r²SCAN gives α-Zn2V2O7 (at the lattice parameters of Ni2V2O7) a hole effective mass m_h* harmonically averaged over directions of 2.034 mₑ. SevenNet-l3i5 (machine-learned potential) gives rhombohedral Hg7Se6Te [R3m] a formation enthalpy of -0.2 eV atom⁻¹.